{"formula": "gas-phase electron-impact dissociative ionization e + CoCl₂(AsH₃) → CoCl₂⁺ + AsH₃ + 2e", "xc": "CCSD(T)//ωB97X-D3(BJ)", "remark": "not checked against measurements", "minimum energy thermochemically required for the reaction at 0 K [eV]": 11.13}
{"formula": "H⁻ + CH₃CFCH₃⁺ ion-pair channel of gas-phase CH₃CHFCH₃ under electron impact", "case": "parent molecule: 2-fluoropropane", "xc": "ωB97M-V//ωB97X-D3(BJ)", "remark": "not checked against measurements", "minimum energy thermochemically required for the reaction at 0 K [eV]": 10.33}
{"formula": "Co(NH₂)⁺ + NH₂⁻ channel in the electron-impact ion-pair dissociation of gas-phase Co(NH₂)₂", "xc": "ωB97M-V//ωB97X-D3(BJ)", "remark": "not checked against measurements", "minimum energy thermochemically required for the reaction at 0 K [eV]": 10.11}
{"formula": "the gas-phase dissociative electron attachment e⁻ + MoHF4 → MoHF3⁻ + F", "xc": "CCSD(T)//ωB97X-D3(BJ)", "remark": "not checked against measurements", "minimum energy thermochemically required for the reaction at 0 K [eV]": 2.33}
{"formula": "gas-phase ion-pair formation e⁻ + GaMe3(NHMe2) → GaMe3⁻ + HNMe2⁺ + e⁻", "xc": "PBE0-D3(BJ)//ωB97X-D3(BJ)", "remark": "not checked against measurements", "minimum energy thermochemically required for the reaction at 0 K [eV]": 9.00}
{"formula": "gas-phase dissociative ionization e⁻ + GeHMeCl → GeHCl⁺ + CH3 + 2 e⁻", "xc": "B2GP-PLYP-D3(BJ)//ωB97X-D3(BJ)", "remark": "not checked against measurements", "minimum energy thermochemically required for the reaction at 0 K [eV]": 11.07}
{"formula": "the gas-phase ion-pair formation e⁻ + P(OEt) → P⁻ + OEt⁺ (rearranged) + e⁻", "xc": "PBE0-D3(BJ)//ωB97X-D3(BJ)", "remark": "not checked against measurements", "minimum energy thermochemically required for the reaction at 0 K [eV]": 8.85}
{"formula": "reaction SnF₂(NH₂)₂(g) + e⁻ → SnF(NH₂)₂⁻(g) + F(g)", "xc": "PBE0-D3(BJ)//ωB97X-D3(BJ)", "remark": "not checked against measurements", "minimum energy thermochemically required for the reaction at 0 K [eV]": 2.26}
{"formula": "the gas-phase dissociative ionization e⁻ + Ti(NCO)(OMe)3 → Ti(NCO)(OMe)2 + OCH3⁺ (rearranged) + 2 e⁻", "xc": "ωB97M-V//ωB97X-D3(BJ)", "remark": "not checked against measurements", "minimum energy thermochemically required for the reaction at 0 K [eV]": 11.03}
{"formula": "dissociative electron attachment to gas-phase PF₄ yielding F⁻ and PF₃", "xc": "r²SCAN-D4//ωB97X-D3(BJ)", "remark": "not checked against measurements", "minimum energy thermochemically required for the reaction at 0 K [eV]": -0.57}
{"formula": "gas-phase ion-pair formation e⁻ + SnMe2Br2 → SnMeBr2⁻ + CH3⁺ + e⁻", "xc": "CCSD(T)//ωB97X-D3(BJ)", "remark": "not checked against measurements", "minimum energy thermochemically required for the reaction at 0 K [eV]": 9.47}
{"formula": "Cl⁻ + SnCl₂(OSiH₃)⁺ ion-pair channel of gas-phase SnCl₃(OSiH₃) under electron impact", "xc": "PBE0-D3(BJ)//ωB97X-D3(BJ)", "remark": "not checked against measurements", "minimum energy thermochemically required for the reaction at 0 K [eV]": 8.44}